First-principles data

PdAl2 intermetallic in Im-3m; r²SCAN; incompressibility 121 GPa
Sc3AsSe in P4/nmm; r²SCAN; incompressibility 87 GPa
scandium telluride (ScTe3) in P-3m1; r2SCAN+D4; incompressibility 30 GPa
LiNiCuZnSb2 in I212121; r2SCAN+rVV10; incompressibility 78 GPa